Formula, Symmetry, System, Functional, Remark, Result
Ga2AlSb3, Cmc21, "(100) surface, 13.0 Å film", r2SCAN+D3(BJ)-ATM, doubtful: it includes the strain energy of another functional's geometry, surface energy σ 0.58 J m-2
Zr2Nb3Fe, "R-3m, rhombohedral", -, BEEF-vdW, -, electronic density of states near the Fermi level (within about 0.4 eV) 0.949 states/eV per atom